First-principles data

formula; space group; system; functional; remark; reduction of the lattice thermal conductivity at 300 K [%]; added thermal resistivity at 300 K [m K/kW]
3C-carborundum; F4̄3m, No. 216; Zr on the C site, q = +2, Zr relaxed off-site to a vacancy–interstitial-like geometry, no electron–phonon scattering, defect density 1e20 cm⁻³; HSE06 (partly with r²SCAN force constants) + T-matrix and Boltzmann transport; "the same calculation in r2SCAN missed its lab check on dopants that give free carriers; the defect's scattering is probably a little low; may not be converged in the phonon mesh; from a small supercell, whose images affect the defect strongly"; 71; 4.4